Task: estimate the r²SCAN+rVV10 on rev-vdW-DF2 geometries result for an ordered monolayer of the phosphonic acid C12H27O3P (R-PO(OH)2 → RPO3H* + ½ H2, R = dodecyl) on bare (100)-oriented ZrN surface (areal density 4.77 nm⁻², 1-molecule supercell) (remark: not checked against measurements).
Answer: reaction energy per molecule relative to the uncoated surface and gas-phase molecules (negative = favorable) -5.09 eV and substrate workfunction (WF) before SAM deposition 2.29 eV

Q: What does hybrid DFT (HSE06) give for a gold substitutional on zinc (Au_Zn) in ZnSe (overall spin moment 1 μB when the defect charge is 0, 0 μB when it is -1) (remark: such values missed their lab check)?
A: The 0 K emission peak width (FWHM) for capture of a CBM electron by the 0 charge state is 0.14 eV and the 0 K emission peak width (FWHM) for capture of a VBM hole by the -1 charge state is 0.13 eV.

Q: What does r²SCAN+rVV10 give for the band of the rock of CH3 bonded to three Mo (the higher in wavenumber of 2 such; one mode per cell) at the reacting site after the step GaMe3 → GaMe2* + Me* on bare Mo(110) (1.1 nm² cell) (remark: such values missed their lab check in r2SCAN+rVV10; the product may have lower forms)?
A: The vibrational frequency in the harmonic approximation is 601 cm⁻¹ and the harmonic band position after H → D exchange is 449 cm⁻¹.

Task: estimate the r²SCAN-D4/SMD//B3LYP-D4 result for Si-N bond breaking by H2O in the water-solvated Si(OH)3-N(CH3)SiH3 cluster model of SiCN (3 additional explicit water molecules, pure water, associative mechanism) (remark: this method missed its lab check; ωB97M-V's Si-N barriers are far below those from measured etch rates).
Answer: free energy of activation ΔG_act (25 °C, max. rise from reactants or any prior minimum) 69.9 kJ mol⁻¹ and log10(k_Eyring/s⁻¹) per bond at 25 °C in pure water 0.5

Q: What does DD-RSH-CAM give for an iridium substitutional on aluminum (Ir_Al) in YAG (Y3Al5O12) (Wyckoff 16a site, 6-fold coordinated by O, mean neighbour distance 1.92 Å) (remark: spin-orbit coupling matters here, and is left out; less sure for a partly filled d or f shell; the host's gap may be too wide)?
A: The charge-state transition level (+2/+1) referenced to the VBM is 2.28 eV, the charge-state transition level (+2/+1) under the CBM is 5.79 eV, the charge-state transition level (+1/0) referenced to the VBM is 3.60 eV and the charge-state transition level (+1/0) under the CBM is 4.48 eV.

Task: estimate the DFT (r2SCAN) result for an O atom (bonded to 1 In and 3 Zn; 2.91 Å from the defect) at an O vacancy holding one H (charge -1; as H on metal; the missing O was bonded to 1 In and 2 Zn; nearest metals Zn at 1.8 Å, Zn at 2.0 Å, In at 2.1 Å, In at 3.3 Å and Ga at 3.4 Å) in a-InGaZnO (In:Ga:Zn = 3:1:2) (remark: such values missed their lab check; a learned potential made the glass; it may ionize in a larger cell; metals trap two of the electrons, and in HSE06 such forms are almost never as stable as charge +1).
Answer: nuclear quadrupole coupling constant C_Q of ¹⁷O 2.69 MHz and quadrupolar asymmetry parameter ηQ 0.86

Task: estimate the DFT (r2SCAN) result for a substrate-free layer, 0.4 nm thick, parallel to the (11-20) plane of Ni2Al3 in P-3m1 (2 atomic layers thick, [1-100] transport direction, T = 300 K) (remark: not checked against measurements).
Answer: width-normalised Sharvin conductance GSh/W 5.69 G₀/nm, ballistic conductance normalised to cross-sectional area 1.10 ×10¹⁵ S/m², ballistic G/A as a fraction of the bulk value 1.92 and σ/σ_bulk in the constant relaxation time approximation with τ = τ_bulk 1.29

Task: estimate the LDA on r²SCAN+rVV10 geometries result for (001)-oriented polar orthorhombic Hf0.5Zr0.5O2 (space group Pca2_1) between short-circuited titanium-terminated TiN(111) electrodes (8 cation planes thick, ordered alloy, rock-salt TiN strained to fit the film, abrupt single-domain model, polarization counted from cubic fluorite, with 1/2 O removed and 1/2 F added for each outermost cation at its top interface, polarized away from the top interface) (remark: the same calculation in HSE06 missed its lab check; the film became distorted at an interface).
Answer: n-type Schottky barrier with polarisation pointing away from the interface 0.75 eV, n-type Schottky barrier with polarisation pointing towards the interface 0.32 eV, Φp (P pointing away from the interface) 3.21 eV and EF − EV at the interface that the polarisation points towards 3.64 eV

Task: estimate the transition-state theory on r²SCAN+rVV10 result for one H2O molecule in glassy Si2N2O (at one cell's bottleneck, in a ring of 6 Si, 4 N and 2 O atoms, centred 1.89 Å from the nearest atom of the undisturbed glass, closest contact H to O 1.29 Å) (remark: not checked against measurements; a learned potential made the glass; may hold only below about 10^2 Pa; for the intact gas, which may also react with the glass; uncertain by an order of magnitude or more; a real film may be far more permeable).
Answer: log₁₀[P/(mol m⁻¹ s⁻¹ Pa⁻¹)] (that cell, dilute gas, 25 °C) -64.3

Task: estimate the PBE0-D3(BJ)//ωB97X-D3(BJ) result for the gas-phase dissociative ionization e⁻ + Sb(NMe2) → Sb + NMe2⁺ (rearranged) + 2 e⁻ (remark: not checked against measurements; a ground state's spin is unsure).
Answer: 0 K thermochemical limit for the reaction 7.75 eV

Task: estimate the hybrid DFT (HSE06) result for Co on Ga's site in Ga7AlAs8 in F-43m (an ordered alloy, on the 4a site with 4 As neighbours at a mean 2.46 Å).
Answer: nearest-neighbour distance dNN of Co (neighbour: As), charge 0 2.41 Å, cobalt displacement from the lattice site in the 0 charge state 0.02 Å, nearest-neighbour distance dNN of Co (neighbour: As), charge -1 2.41 Å and cobalt displacement from the lattice site in the -1 charge state 0.03 Å

Q: What does DFT (r2SCAN) give for an In atom (bonded to 5 O; 3.60 Å from the defect) at an O vacancy (charge +2; the missing O was bonded to 4 In; nearest metals In at 2.2 Å, In at 2.6 Å, In at 2.7 Å, In at 2.8 Å and In at 3.6 Å) in non-crystalline In2O3 (remark: such values missed their lab check, which had only other elements; a learned potential made the glass; includes a lasting rearrangement of the glass)?
A: The QCC C_Q for In-115 is -209 MHz and the quadrupolar asymmetry parameter ηQ is 0.73.